Q: What does DFT (r2SCAN) give for RbNa2Pd3P2 (R-3m)?
A: The average volume per atom is 21 A^3/atom.

Q: What does r2SCAN+rVV10 give for orthorhombic Mg2P6Se9Zn16 (F222, no. 22)?
A: The enthalpy of formation is -0.6 eV/atom.

Q: What does DFT (r2SCAN) give for a neutral O vacancy in La4CuAl3O12 (C2/c)?
A: The change in net magnetic moment per vacancy is 0.00 μB.

Q: What does DFT (r2SCAN) give for the (010) face of orthorhombic Na2O7Ru2 (Ima2, no. 46)?
A: The surface formation energy is 0.3 J m⁻².

Q: What does DFT (r2SCAN) give for tetragonal Co6KSc8Te2 (P4/mmm, no. 123)?
A: The incompressibility is 49 GPa.

Task: estimate the hybrid DFT (HSE06) result for monoclinic BCa2Ga2LaO14Si2Zr (C2, no. 5).
Answer: average volume per atom 12 A^3/atom

Task: estimate the DFT (r2SCAN) result for interstitial H in Pr3Nd2Pt2Bi (Fmm2) (remark: 4f moments left out).
Answer: H binding energy (one added atom) 1.01 eV, volume change on inserting one H atom 3.9 Å³ and M_tot(host cell + one H atom) − M_tot(host cell) 0.00 μB

Q: What does hybrid DFT (HSE06) give for tetragonal Ca4OP2 (I-42d, no. 122)?
A: The calculated smallest direct gap is 1.79 eV.

Q: What does DFT (r2SCAN) give for hexagonal PtSc3 (P63/mmc, no. 194)?
A: The enthalpy of formation is -0.6 eV/atom.

Q: What does r2SCAN+rVV10 give for the (114) face of tetragonal As23BaLa24 (I4/mmm, no. 139) (remark: perhaps lowered by a distortion)?
A: The surface formation energy is 0.9 J m⁻².

Q: What does DFT (r2SCAN) give for monoclinic Hf18MgN12S15 (Cm, no. 8)?
A: The enthalpy of formation is -1.9 eV/atom.

Task: estimate the DFT (r2SCAN) result for HfGe2O6 (P42/mnm).
Answer: ρ_calc 7.43 g/cm^3, ΔE vs. competing phases 100 meV per atom and E_coh 5.84 eV/atom

Task: estimate the DFT (r2SCAN) result for hexagonal manganese monogermanide (MnGe) (P63/mmc, no. 194).
Answer: shear modulus 43 GPa and E 111 GPa

Q: What does hybrid DFT (HSE06) give for tetragonal Be3O7Zr2 (P-421m, no. 113)?
A: The calculated bandgap energy is 5.4 eV.

Task: estimate the DFT (r2SCAN) result for L21 Fe2GaTi.
Answer: enthalpy of formation -0.2 eV/atom

Q: What does r2SCAN+rVV10 give for monoclinic Mg8N12P3Sb (Cm, no. 8)?
A: The average volume per atom is 11 A^3/atom.

Task: estimate the DFT-PBEsol result for ScCoSi (Pnma).
Answer: incompressibility 152 GPa

Task: estimate the DFT (r2SCAN) result for ZnBeS2 (Pna21).
Answer: shear modulus 49 GPa and E 125 GPa

Q: What does DFT (r2SCAN) give for Hf2Cu2Ga3 (Cmcm)?
A: The net magnetization is 0.0 Bohr magnetons per atom.

Q: What does DFT (r2SCAN) give for rhombohedral MoN3Ti2 (R-3m, no. 166)?
A: The average volume per atom is 10 A^3/atom.

Task: estimate the r2SCAN+rVV10 result for rhombohedral Hg3O14Ta3TiTl (R-3m, no. 166).
Answer: net magnetization 0.0 Bohr magnetons per atom

Task: estimate the DFT (r2SCAN) result for tetragonal InPd5Zr3 (P4/nmm, no. 129).
Answer: ρ_calc 9.47 g/cm^3, ΔE vs. competing phases 83 meV per atom, E_coh 5.14 eV/atom and D(EF) 0.68 per eV per atom

Q: What does r2SCAN+U give for monoclinic CdMg8Mo15O32 (Cm, no. 8)?
A: The highest magnetic moment on any atom is 1.74 μB, the saturation magnetization is 0.03 T and the ferromagnetic stabilization energy relative to the lowest competing magnetic order is -196 meV per magnetic atom.

Experiment gives RhSe2 (phase not stated) an optical gap of 0.6 eV (298 K).
Task: estimate the DFT (r2SCAN) result for pyrite-type rhodium diselenide.
Answer: calculated bandgap energy 0.0 eV

Task: estimate the DFT (r2SCAN) result for rhombohedral AlAs2Cu5KNi (R3m, no. 160).
Answer: enthalpy of formation -0.3 eV/atom

Q: What does DFT (r2SCAN) give for the (0001) surface of WNiP8 (P-31c) (no spin)?
A: The electron work function is 4.7 eV.

Q: What does DFT (r2SCAN) give for trigonal Hf7N6Pt2 (P-3m1, no. 164)?
A: The incompressibility is 240 GPa.

Q: What does r2SCAN+rVV10 give for triclinic AsF10KNaSb (P1, no. 1)?
A: The ρ_calc is 3.40 g/cm^3, the ΔE vs. competing phases is 41 meV per atom and the E_coh is 3.86 eV/atom.

Q: What does r2SCAN+rVV10 give for trigonal Mn3O18Te3Y2 (P321, no. 150)?
A: The average volume per atom is 12 A^3/atom.

Q: What does DFT (r2SCAN) give for the (010) face of orthorhombic sodium bismuth sulfide (NaBiS2) (Fdd2, no. 43)?
A: The surface formation energy is 0.3 J m⁻².

Measurements on AgAlTe2 (I-42d) find a band gap of 2.35 eV (chalcopyrite).
Task: estimate the HSE06+D3 result for AgAlTe2 (I-42d).
Answer: calculated bandgap energy 2.3 eV

Q: What does hybrid DFT (HSE06) give for monoclinic GeLaSe3 (P21/c, no. 14)?
A: The calculated bandgap energy is 2.2 eV.